Calculated properties

Task: estimate the HSE06 + transition-state theory with a kT/h prefactor result for trivalent Si center back-bonded to two Si atoms and one O atom near the Si(001)/SiO₂ interface (1.2 Å into the Si from interface 1, total charge 0, reaction: Si-H + HCl → Si-Cl + H2) (remark: one path at one site in one model; the reactants have a lower arrangement; not checked against measurements).
Answer: log₁₀ of the forward reaction rate (s⁻¹) including zero-point energy at 125 °C 2.0 and log₁₀ of the forward reaction rate (s⁻¹) including zero-point energy at 400 °C 6.7